Computed values

compound, case, functional, remark, oxygen-17 quadrupolar coupling C_Q [MHz]
amorphous-phase InGaZnO4, "O atom (bonded to 1 In, 1 Ga and 1 Zn at 1.86 to 2.16 Å), defect-free, melt-quenched sample 7", LAK on r²SCAN geometries, "such values missed their lab check; a learned potential made the glass; the sign means little, as η is near 1", -4.04